Calculated properties

## Si (Fd-3m), interstitial B at the perfect 60° dislocation, Burgers vector 1/2⟨110⟩, line along ⟨110⟩, glide plane (111), core structure: glide set, with a 5/7 ring and its core atoms paired along the line, one defect per 15.4 Å of line
HSE06 on r2SCAN geometries results
remark: the same calculation in r2SCAN missed its lab check
defect–dislocation interaction energy, attraction counted as positive, Fermi energy 0.23 eV above the valence band edge: 1.81 eV
defect–dislocation interaction energy, attraction counted as positive, Fermi energy 0.73 eV above the valence band edge: 2.49 eV

## cubic GaAs (F-43m, No. 216), Cr_Ga at the As core of the 30° Shockley partial dislocation, Burgers vector 1/6⟨112⟩, line along ⟨110⟩, glide plane (111), core structure: glide set, with its core atoms paired along the line, one defect per 16.0 Å of line
HSE06 on r2SCAN geometries results
remark: the same calculation in r2SCAN missed its lab check in Si; includes the potential of a charged line, which depends on the cell
E_b to the dislocation (q = -1, E_b > 0 attractive): 1.14 eV